Simulation summary

[RPBE//rev-vdW-DF2] reaction Ir(C2H4)2(acac)* → Ir(C2H4)2* + acac* on Ir(111) precovered with 6.2 CH3 per nm², 1.61 nm² cell, acac: acetylacetonate (remark: the reactant is unbound in this method, so this means little): E_TS − E_IS, with the adsorbed reactant as initial state = 4.66 eV